With r²SCAN+rVV10, we obtain for rock-salt CaTe (Fm-3m, No. 225) a minimum Ca–Te interatomic distance of 3.17 angstrom.

With HSE06, we obtain for Y on Zr's site next to Y on Zr's site in HfZrO4 (Pc) (an ordered alloy) a magnetic moment (q = 0) of 0 μ_B and a magnetic moment (q = -2) of 0 μ_B.

Measurements on Ga0.5In0.5As (alloy, F-43m) find a band gap of 0.72 eV (polycrystal, 300 K, direct, n = 5e16 to 2.5e18 cm-3, photoconductivity). With r²SCAN+rVV10, we obtain for InGaAs2 (I-42d, No. 122) a calculated electronic band gap of 0.51 eV.

Calculations on a terbium-on-mercury substitution in HgCd2O3 (R-3m, No. 166) (assuming phase equilibrium with the bulk decomposition products) with r²SCAN with HSE06 band edges (remark: further charges may be stable) yield a defect formation energy at the valence band maximum (q = +1) of 2.98 eV and a defect formation energy at the valence band maximum (q = 0) of 4.28 eV.

With r²SCAN with HSE06 band edges, we obtain for a nitrogen-on-oxygen substitution in double perovskite Sr2ScTaO6 (P21/c, No. 14) (4e site, x = 0.32, y = 0.23, z = 0.03, in the growth limit that most favours the defect) (remark: further charges may be stable) a defect formation energy at the valence band maximum (q = +3) of -2.26 eV, a defect formation energy at the valence band maximum (q = +2) of -1.23 eV, a defect formation energy at the valence band maximum (q = +1) of 0.48 eV, a defect formation energy at the valence band maximum (q = 0) of 2.06 eV and a defect formation energy at the valence band maximum (q = -1) of 4.03 eV.

With r2SCAN, we obtain for Na on Zn's site next to S on O's site in wurtzite ZnO (P63mc) a lowest total energy found for defects 3.23 Å apart minus that of the nearest pair in the -1 charge state of -0.35 eV, a lowest total energy found for defects 3.79 Å apart minus that of the nearest pair in the -1 charge state of -0.23 eV and a lowest total energy found for defects 4.57 Å apart minus that of the nearest pair in the -1 charge state of -0.15 eV.

Calculations on the magnesium self-interstitial in inverse spinel MgGa2O4 (P4122, No. 91) (under the most favorable growth conditions for the defect) with r²SCAN with HSE06 band edges (remark: further charges may be stable) yield a defect formation energy at the valence band maximum (q = +2) of -3.17 eV.

Calculations on a carbon-on-nitrogen substitution in Ba4MgSi2N6 (Fddd, No. 70) (frac. coords [0.12, 0.51, 0.12], Wyckoff symbol 16f) with DD-RSH-CAM yield a charge-state transition level (0/+1) referenced to the VBM of 0.49 eV, a charge-state transition level (0/+1) under the CBM of 2.56 eV, a charge-state transition level (-1/0) referenced to the VBM of 1.50 eV and a charge-state transition level (-1/0) under the CBM of 1.55 eV.

With r2SCAN, we obtain for a neutral phosphorus vacancy in BeP2 (C2/c, No. 15) (8f position, fractional coordinates 0.17, 0.06, 0.92, phosphorus-rich environment) an unrelaxed defect formation energy of 3.11 eV and a total magnetic moment change ΔM of 1 μ_B.

With r2SCAN, we obtain for the (112) surface of Cu4O3 (I41/amd) (ending in half a plane of Cu2O2 over Cu2O, from the bulk band edges) a VBM depth below vacuum of 5.34 eV.

Calculations on the (10-2) surface plane of Tutton's salt Cs2Fe(SO4)2·6H2O (top layer half a plane of H, then half a plane of H and H) with r²SCAN+U yield a surface energy per unit area of 0.21 J m⁻².

With r²SCAN+rVV10, we obtain for 1T-PdTe2 a D(EF) with spin-orbit interaction of 0.48 per eV per atom.